Calculations on thortveitite-type Mg2As2O7 [C2/m] with G0W0 from r2SCAN (with r2SCAN's spin-orbit coupling added) yield a theoretical minimum direct band gap (G0W0+SOC) of 6.87 eV and a theoretical energy difference between the lowest direct and fundamental quasiparticle gaps (G₀W₀ including spin–orbit coupling) of 0.00 eV.

Calculations on Sr(BrO3)2 [Fdd2] with G0W0 from r2SCAN (with r2SCAN's spin-orbit coupling added) yield a theoretical minimum direct band gap (G0W0+SOC) of 7.62 eV and a theoretical energy difference between the lowest direct and fundamental quasiparticle gaps (G₀W₀ including spin–orbit coupling) of 0.14 eV.

Calculations on Na2SbH [Cmcm] with G0W0 from r2SCAN (with r2SCAN's spin-orbit coupling added) yield a theoretical minimum direct band gap (G0W0+SOC) of 2.37 eV and a theoretical energy difference between the lowest direct and fundamental quasiparticle gaps (G₀W₀ including spin–orbit coupling) of 0.06 eV.

Calculations on BaMgBiH [P3m1] with G0W0 from r2SCAN (with r2SCAN's spin-orbit coupling added) yield a theoretical minimum direct band gap (G0W0+SOC) of 2.18 eV and a theoretical energy difference between the lowest direct and fundamental quasiparticle gaps (G₀W₀ including spin–orbit coupling) of 0.24 eV.

Calculations on LiBeP [F-43m] with G0W0 from r2SCAN yield a theoretical minimum direct band gap (G0W0+SOC) of 3.99 eV and a theoretical energy difference between the lowest direct and fundamental quasiparticle gaps (G₀W₀ including spin–orbit coupling) of 1.83 eV.

Calculations on TlRe3Se4Cl2 [P-1] with G0W0 from r2SCAN (with r2SCAN's spin-orbit coupling added) yield a theoretical minimum direct band gap (G0W0+SOC) of 2.35 eV and a theoretical energy difference between the lowest direct and fundamental quasiparticle gaps (G₀W₀ including spin–orbit coupling) of 0.08 eV.

Calculations on wurtz-stannite Li2CdSiS4 with G0W0 from r2SCAN (with r2SCAN's spin-orbit coupling added) yield a theoretical minimum direct band gap (G0W0+SOC) of 4.61 eV and a theoretical energy difference between the lowest direct and fundamental quasiparticle gaps (G₀W₀ including spin–orbit coupling) of 0.05 eV.

Calculations on KAlTe2 [I4/mcm] with G0W0 from r2SCAN (with r2SCAN's spin-orbit coupling added) yield a theoretical minimum direct band gap (G0W0+SOC) of 3.12 eV and a theoretical energy difference between the lowest direct and fundamental quasiparticle gaps (G₀W₀ including spin–orbit coupling) of 0.20 eV.

With G0W0 from r2SCAN (with r2SCAN's spin-orbit coupling added), we obtain for CdMoTeO6 [P-421m] a theoretical minimum direct band gap (G0W0+SOC) of 5.01 eV and a theoretical energy difference between the lowest direct and fundamental quasiparticle gaps (G₀W₀ including spin–orbit coupling) of 0.05 eV.

Calculations on CsBaSb [Pnma] with G0W0 from r2SCAN (with r2SCAN's spin-orbit coupling added) yield a theoretical minimum direct band gap (G0W0+SOC) of 2.21 eV and a theoretical energy difference between the lowest direct and fundamental quasiparticle gaps (G₀W₀ including spin–orbit coupling) of 0.00 eV.

Calculations on Sc4O4(OH)3F [Pm] with G0W0 from r2SCAN yield a theoretical minimum direct band gap (G0W0+SOC) of 7.66 eV and a theoretical energy difference between the lowest direct and fundamental quasiparticle gaps (G₀W₀ including spin–orbit coupling) of 0.03 eV.

With G0W0 from r2SCAN (without spin-orbit coupling, for such light atoms), we obtain for CaV2O6 [C2/m] a theoretical minimum direct band gap (G0W0+SOC) of 4.42 eV and a theoretical energy difference between the lowest direct and fundamental quasiparticle gaps (G₀W₀ including spin–orbit coupling) of 0.08 eV.

Calculations on Bi4Cd2O7I2 [P21] with G0W0 from r2SCAN (with r2SCAN's spin-orbit coupling added) yield a theoretical minimum direct band gap (G0W0+SOC) of 2.96 eV.

Calculations on KSnSb [P63mc] with G0W0 from r2SCAN (with r2SCAN's spin-orbit coupling added) yield a theoretical minimum direct band gap (G0W0+SOC) of 0.90 eV and a theoretical energy difference between the lowest direct and fundamental quasiparticle gaps (G₀W₀ including spin–orbit coupling) of 0.05 eV.

Calculations on MgIn2SnP4 [P-42m] with G0W0 from r2SCAN (with r2SCAN's spin-orbit coupling added) yield a theoretical minimum direct band gap (G0W0+SOC) of 1.59 eV and a theoretical energy difference between the lowest direct and fundamental quasiparticle gaps (G₀W₀ including spin–orbit coupling) of 0.00 eV.

Calculations on ordered Cs0.5K0.5AuS [Amm2] with G0W0 from r2SCAN (with r2SCAN's spin-orbit coupling added) yield a theoretical minimum direct band gap (G0W0+SOC) of 3.57 eV and a theoretical energy difference between the lowest direct and fundamental quasiparticle gaps (G₀W₀ including spin–orbit coupling) of 0.30 eV.

With G0W0 from r2SCAN (with r2SCAN's spin-orbit coupling added), we obtain for AgNbCl6 [R-3] a theoretical minimum direct band gap (G0W0+SOC) of 2.60 eV and a theoretical energy difference between the lowest direct and fundamental quasiparticle gaps (G₀W₀ including spin–orbit coupling) of 0.00 eV.

With G0W0 from r2SCAN (with r2SCAN's spin-orbit coupling added), we obtain for AuAlS2 [R-3m] a theoretical minimum direct band gap (G0W0+SOC) of 3.14 eV and a theoretical energy difference between the lowest direct and fundamental quasiparticle gaps (G₀W₀ including spin–orbit coupling) of 0.40 eV.

Calculations on K3SbS4 [I-43m] with G0W0 from r2SCAN (with r2SCAN's spin-orbit coupling added) yield a theoretical minimum direct band gap (G0W0+SOC) of 4.38 eV and a theoretical energy difference between the lowest direct and fundamental quasiparticle gaps (G₀W₀ including spin–orbit coupling) of 0.15 eV.

With G0W0 from r2SCAN (with r2SCAN's spin-orbit coupling added), we obtain for Na5MgSnSb [Pmmn] a theoretical minimum direct band gap (G0W0+SOC) of 0.80 eV and a theoretical energy difference between the lowest direct and fundamental quasiparticle gaps (G₀W₀ including spin–orbit coupling) of 0.00 eV.

Calculations on ZrSnO3 [Pnma] with G0W0 from r2SCAN (with r2SCAN's spin-orbit coupling added) yield a theoretical minimum direct band gap (G0W0+SOC) of 3.71 eV and a theoretical energy difference between the lowest direct and fundamental quasiparticle gaps (G₀W₀ including spin–orbit coupling) of 0.00 eV.

Calculations on K4CdP2 [R-3m] with G0W0 from r2SCAN (with r2SCAN's spin-orbit coupling added) yield a theoretical minimum direct band gap (G0W0+SOC) of 2.05 eV and a theoretical energy difference between the lowest direct and fundamental quasiparticle gaps (G₀W₀ including spin–orbit coupling) of 0.08 eV.

With G0W0 from r2SCAN (with r2SCAN's spin-orbit coupling added), we obtain for CaHgO2 [R-3m] a theoretical minimum direct band gap (G0W0+SOC) of 4.72 eV and a theoretical energy difference between the lowest direct and fundamental quasiparticle gaps (G₀W₀ including spin–orbit coupling) of 0.47 eV.

With G0W0 from r2SCAN (with r2SCAN's spin-orbit coupling added), we obtain for ZnSiTe3 [C2221] a theoretical minimum direct band gap (G0W0+SOC) of 1.63 eV and a theoretical energy difference between the lowest direct and fundamental quasiparticle gaps (G₀W₀ including spin–orbit coupling) of 0.00 eV.